HSE06 predicts that the Cd_Ga-Ca_Ga associate in hexagonal GaN (in its lowest form at each charge) (remark: the spin is unsure; not checked against measurements) has a change in defect formation energy at -1.5% volumetric strain under hydrostatic deformation, charge state 0 of 372 meV, a change in defect formation energy at +1.5% volumetric strain under hydrostatic deformation, charge state 0 of -366 meV, a formation energy at -2% (001) biaxial strain relative to the unstrained crystal, q = 0 of 861 meV, a formation energy at +2% (001) biaxial strain relative to the unstrained crystal, q = 0 of -936 meV, a strain-induced shift in formation energy for the lowest-energy defect orientation, uniaxial stress along [100], -1% strain, q = 0 of 146 meV and a strain-induced shift in formation energy for the lowest-energy defect orientation, uniaxial stress along [100], +1% strain, q = 0 of -162 meV.